Calculations on gaseous Ir(CO)(N2) (name: carbonyl(dinitrogen)iridium) with ωB97X-D3(BJ) yield an interatomic distance d(Ir-C) of 1.853 Å, an Ir–N distance (center to ligand) of 2.018 Å and a θ(C–Ir–N) of 180 °.
Calculations on a Zn atom (neighbours O at 1.93, 1.96, 2.03 and 2.06 Å; nearest metal Zn at 2.97 Å; 2.26 Å from the defect) at an O vacancy (charge +2; the missing O was bonded to 1 In, 1 Ga and 1 Zn; nearest metals Zn at 2.3 Å, Ga at 2.7 Å, In at 3.0 Å, In at 3.1 Å and Ga at 3.4 Å) in amorphous In-Ga-Zn oxide (In:Ga:Zn = 2:1:2) with r2SCAN ΔSCF (remark: not checked against measurements; a learned potential made the glass; without the cell's charged background, about 0.2 eV higher per unit of positive charge) yield a XPS chemical shift ΔE_b of the Zn 2p level relative to its mean in the defect-free film of 0.13 eV.
With ωB97M-V//ωB97X-D3(BJ), we obtain for gaseous GaMeF (name: fluoro(methyl)gallium) (remark: not checked against measurements) a VIE of 8.35 eV, an adiabatic ionisation potential (AIP) of 7.27 eV, an EA (vertical) of 1.28 eV, an EA (adiabatic) of 1.65 eV and an anion VDE of 1.87 eV.
Calculations on the Σ21 (111) twist grain boundary in diamond-cubic Si with DFT-r2SCAN (remark: from thin grains and few k-points, so it can be tenths of an eV off) yield a calculated E_g of 1.00 eV.
With PBE0-D3(BJ) on r2SCAN+rVV10 geometries, we obtain for one H2 molecule in amorphous Ga2O3 (at one cell's lowest site, centred 2.31 Å from the nearest atom of the undisturbed glass, closest contact H to O 2.18 Å) (remark: not checked against measurements; a learned potential made the glass; for the intact gas, which may also react with the glass; a lower site may be missing) a solution energy E_sol (gas-phase reference, negative = bound) of 0.22 eV.
Calculations on an O atom (neighbours Ga at 1.89 Å (which has 4 O), In at 2.07 Å (5 O), In at 2.14 Å (4 O); 2.32 Å from the defect) at an O vacancy (charge +1; the missing O was bonded to 3 In and 1 Zn; nearest metals Zn at 1.8 Å, In at 2.0 Å, In at 2.3 Å, In at 2.5 Å and Ga at 3.6 Å) in InGaZnO₄ (amorphous) with DFT-r2SCAN (remark: not checked against measurements; a learned potential made the glass; this form is never the stable one in HSE06) yield an isotropic ¹⁷O hyperfine constant a_iso of -70.0 MHz, a principal ¹⁷O HFCC (smallest in magnitude) of -56.0 MHz, an intermediate-magnitude principal value of the ¹⁷O hyperfine tensor of -56.0 MHz and a principal ¹⁷O hyperfine coupling constant of largest magnitude of -97.0 MHz.
With r2SCAN ΔSCF on r2SCAN+rVV10 geometries, we obtain for a C atom (in C4H10Al; bonded to 3 H and C; 2.7 Å above the adsorbate-free surface's top heavy atom) of the adsorbed product of the step O-H* + AlEt3 → O-AlEt2* + C2H6 on α-cristobalite SiO₂(101) with 4.9 Q³ silanols/nm² (at a coverage of 0.61/nm²) (remark: its lab check passed, but had no case like this; the product may have lower forms) an E_B(C 1s) (adsorbate-free surface E_vac = 0, calibrated to one experimental line) of 289.91 eV.
Calculations on gas-phase OH⁺ formation via e⁻ + B₂(OH)₄ → HOBB(OH)₂ + OH⁺ + 2e⁻ (parent molecule: tetrahydroxydiboron) with r2SCAN-D4//ωB97X-D3(BJ) (remark: not checked against measurements) yield a thermochemical onset at 0 K of 19.05 eV.
Calculations on a surface Ti atom (bonded to 5 N, and to N of the adsorbate; 0.1 Å below the adsorbate-free surface's top heavy atom) beside intact adsorbed HNMe2 on clean TiN(100) surface (at a coverage of 0.86/nm²) with r2SCAN ΔSCF on r2SCAN+rVV10 geometries (remark: its lab check passed, but had no case like this) yield a Ti 2p3/2 relative binding energy (substrate line set to zero) of 0.17 eV, a ΔBE_initial(Ti 2p3/2) vs. substrate peak of 0.26 eV and a final-state component of the Ti 2p3/2 CLS (referenced to the substrate line) of -0.09 eV.
Calculations on the third transition state in the aqueous cleavage of the Al-O bond of Al(OH)2(H2O)-OSi(OH)3 (a cluster model of a silicate of Al) by two HF (3 further explicit waters, etchant at 1 mol/L, its parts already together, a path on which the metal first binds the new group; at this point: 2 H transfers) with B3LYP-D4/C-PCM yield an Al–O_LG distance (LG: leaving group) of 1.953 Å and an imaginary frequency magnitude of 960 1/cm.
Calculations on tetragonal (P42/nmc) ZrO2 with Si on 6.25% of the cation sites (stress-free, one quasi-random Zr30Si2O64 cell) with DFT-PBEsol (remark: not checked against measurements) yield a direction-averaged optical permittivity of 5.44.
With CCSD(T)//ωB97X-D3(BJ), we obtain for the gas-phase dissociative ionization e⁻ + BMeCl → BCl⁺ + CH3 + 2 e⁻ (remark: not checked against measurements) a thermochemical onset at 0 K of 12.60 eV.